DFT results

We ran TPSS on CoVZr in Imma (remark: doubtful: it includes the strain energy of another functional's geometry) and found that its mixing energy relative to V2Co and Zr2Co in the I4/mcm structure is -75.61 meV/atom.